DFT results

r²SCAN+rVV10 gives potassium neodymium telluride (KNdTe2) (R-3m, No. 166) a B0 of 30 GPa. DFT-r2SCAN predicts that ScZrBi (I4/mmm) has a B0 of 80 GPa. DFT-PBEsol gives lanthanum nickel silicide (LaNiSi2) (Cmcm, No. 63) a B0 of 120 GPa. DFT-r2SCAN gives magnesium platinum oxide (MgPt3O6) (Cmmm, No. 65) a B0 of 212 GPa. DFT-PBEsol predicts that palladium telluride (Pd12Te) (R-3, No. 148) has a B0 of 195 GPa. DFT-r2SCAN predicts that BaCaMg intermetallic (I4/mmm, No. 139) has a B0 of 16 GPa. DFT-r2SCAN gives zirconium titanium nitride (ZrTi2N) (Cmmm, No. 65) a B0 of 148 GPa. DFT-r2SCAN gives platinum aluminum germanide (PtAlGe) (F-43m, No. 216) a B0 of 139 GPa. DFT-r2SCAN predicts that Sc2CuSi3 (Fmmm) has a B0 of 112 GPa. DFT-r2SCAN predicts that Mg3Al14O24 (Cm) has a B0 of 201 GPa. DFT-r2SCAN gives magnesium indium chromium sulfide (Mg2In3CrS8) (R-3m, No. 166) a B0 of 75 GPa. DFT-r2SCAN gives scandium gold telluride (Sc7Au2Te2) (Imm2, No. 44) a B0 of 79 GPa.